Calculated properties

β-Si3N4 (P63/m, hexagonal), Si(N)–O(i) complex, charge 0, spin 1/2, on the N site with 3 Si at a mean 1.74 Å, about C1 symmetry, nucleus: N with 3 Si at 1.72 to 1.75 Å, 3.33 Å from the atom with the most spin by HSE06 hybrid DFT (remark: this charge is never the stable one) -> a_iso(¹⁴N) 3.62 MHz, nitrogen-14 anisotropic hyperfine parameter (A∥ − a)/2 1.19 MHz, ¹⁴N nuclear quadrupole coupling constant -2.29 MHz, asymmetry parameter of the electric-field-gradient (EFG) tensor 0.18, Voronoi atomic spin population ρ 0.031 electrons, Ns↑ − Ns↓ in the atom's PAW sphere 0.001 electrons